Formula  System  Theory  Remark  Result
surface-hydroxylated bixbyite-structured In2O3(111) bearing 3.4 bridge-bonded OH per nm²  O atom (bonded to C, and to In of the surface) of intact adsorbed HCOOH, areal coverage of 0.56 per square nanometer  r2SCAN ΔSCF on r2SCAN+rVV10 geometries  at best metastable, as a reacted form is lower  core-level O 1s binding energy (from the vacuum level of the adsorbate-free surface, calibrated to one measured line) 535.09 eV; core-level O 1s binding-energy shift (relative to the substrate's own line) 1.22 eV; initial-state part of the O 1s shift (relative to the substrate's own line) 0.05 eV; final-state (screening) part of the O 1s shift (relative to the substrate's own line) 1.17 eV
hydroxylated m-HfO2(-111) with terminal and bridging OH coverages of 2.3 and 2.3 nm⁻²  O atom (in Br2HHfO; bonded to H and Hf, and to Hf of the surface) of the adsorbed product of the step O-HfBr3* + H2O → O-HfBr2(OH)* + HBr (earlier: HfBr4 binds at O-H and loses Br as HBr), areal coverage of 0.76 per square nanometer  PBEsol ΔSCF on r2SCAN+rVV10 geometries  its lab check passed, but had no case like this; the product may have lower forms  core-level O 1s binding energy (from the vacuum level of the adsorbate-free surface, calibrated to one measured line) 536.77 eV; core-level O 1s binding-energy shift (relative to the substrate's own line) 1.43 eV